First-principles data

When orthorhombic Hf3ZrCN (space group #38) is calculated with DFT (PBEsol), the a-axis lattice constant is 3.287 Å, the lattice parameter b is 7.533 Å, the lattice parameter c is 7.585 Å, the crystal density is 11.54 g/cc, the average distance from each atom to its closest neighbor is 2.234 Å and the separation of the closest pair of atoms is 2.223 Å. When the (010) orthorhombic HfTaNbC3 surface (space group #44) (9.0 Å slab) is calculated with DFT (PBE), the density of electronic states g(E) within roughly 0.2 eV on either side of the Fermi level is 0.225 states/eV per atom. We ran DFT (LDA) on Bi replacing Se (Bi_{Se}) (site 3 of 4) in orthorhombic TaNbW2Se8 (space group #25) (1 out of 16) and found that its density of electronic states g(E) within roughly 0.4 eV on either side of the Fermi level is 0.331 states/eV per atom. We ran DFT (PBE) on a neutral Hf vacancy defect (Vac_{Hf}) in cubic Hf3GeO8 (space group #215) (24-atom simulation cell, with respect to the elemental phases) and found that its E_form is 16.48 eV.